Computed values

We ran HSE06 on Ca5MgHfO8 [Immm] and found that its total magnetic moment per atom is 0.0 μB per atom. We ran HSE06 on potassium copper oxide (KCuO) [Ibca] and found that its total magnetic moment per atom is 0.0 μB per atom. When CoCs2O12Te3 [R-3m] is calculated with r²SCAN+U, the total magnetic moment per atom is 0.0 μB per atom. When Ca9Sc2O12 [P-3m1] is calculated with HSE06, the total magnetic moment per atom is 0.0 μB per atom. When Sr7CuIr16O48 [C2] is calculated with r2SCAN, the total magnetic moment per atom is 0.0 μB per atom. When tantalum gold carbide (Ta5Au4C3) [P-3m1] is calculated with r2SCAN, the total magnetic moment per atom is 0.0 μB per atom. When zirconium molybdenum gallium boride (Zr3Mo2Ga3B) [P63/mcm] is calculated with PBEsol, the total magnetic moment per atom is 0.0 μB per atom. When Al4Cu6S8Se8Zn7 [P1] is calculated with r2SCAN, the total magnetic moment per atom is 0.0 μB per atom. When gold titanium nitride (Au2Ti7N6) [P-3m1] is calculated with PBEsol, the total magnetic moment per atom is 0.0 μB per atom. We ran r²SCAN+rVV10 on N4SiSnZn2 [Pc] and found that its total magnetic moment per atom is 0.0 μB per atom. We ran r2SCAN on potassium thorium oxide (KTh2O2) [I4/mmm] (remark: the magnetic order is undecided) and found that its total magnetic moment per atom is 0.1 μB per atom. When chromium selenide (CrSe2) [P-3m1] is calculated with r2SCAN, the total magnetic moment per atom is 0.8 μB per atom. When KV5O8 [C2/m] is calculated with r2SCAN (remark: the magnetic order is undecided), the total magnetic moment per atom is 0.3 μB per atom. When yttrium protactinium oxide (YPaO4) [Fd-3m] is calculated with SCAN, the total magnetic moment per atom is 0.0 μB per atom. When palladium arsenide (Pd5As) [C2/m] is calculated with r2SCAN, the total magnetic moment per atom is 0.0 μB per atom. When GaCl2F [Ama2] is calculated with r²SCAN+rVV10, the total magnetic moment per atom is 0.0 μB per atom. When SiC [P63] is calculated with HSE06, the total magnetic moment per atom is 0.0 μB per atom. We ran r²SCAN+rVV10 on CuGaSiTe4 [Pc] and found that its total magnetic moment per atom is 0.0 μB per atom. When cesium barium silicide (CsBa3Si4) [Pmmn] is calculated with r²SCAN+rVV10, the total magnetic moment per atom is 0.0 μB per atom. When AsGa27N26 [F-43m] is calculated with r2SCAN, the total magnetic moment per atom is 0.0 μB per atom. We ran r²SCAN+rVV10 on Li2MgBr4 [Fmmm] and found that its total magnetic moment per atom is 0.0 μB per atom. We ran r²SCAN+rVV10 on SrLu2S4 [Pnma] and found that its total magnetic moment per atom is 0.0 μB per atom. When actinium palladium silicide (Ac2Pd6Si) [Fm-3m] is calculated with r2SCAN, the total magnetic moment per atom is 0.0 μB per atom. When the Y-Ni-Tl compound YNiTl [Pmma] is calculated with r2SCAN, the total magnetic moment per atom is 0.0 μB per atom. We ran HSE06 on Cu2MgIn2S5 [Cm] and found that its total magnetic moment per atom is 0.0 μB per atom. When LiBS2 [I-42d] is calculated with HSE06, the total magnetic moment per atom is 0.0 μB per atom. When CdGe2MgP4 [I-4] is calculated with r²SCAN+rVV10, the total magnetic moment per atom is 0.0 μB per atom. We ran r2SCAN on gallium titanium oxide (GaTi36O18) [P-3m1] and found that its total magnetic moment per atom is 0.0 μB per atom. We ran PBEsol on YMgZr3N5 [C2/m] and found that its total magnetic moment per atom is 0.0 μB per atom. When monoclinic Dy2O3 [C2/m] is calculated with r2SCAN (remark: 4f moments left out), the total magnetic moment per atom is 0.0 μB per atom. When N2O3Zr3 [Cm] is calculated with r2SCAN, the total magnetic moment per atom is 0.0 μB per atom. We ran HSE06 on thortveitite-type Mg2As2O7 [C2/m] and found that its total magnetic moment per atom is 0.0 μB per atom.